First-principles data

- MgPb₂SSe₂ in #107, with the lattice vectors of Pb₂CdSSe₂: r2SCAN meta-GGA average nearest-neighbor distance 2.726 angstrom, ⟨dNN⟩ (Mg site, 6-fold coordination) 2.872 angstrom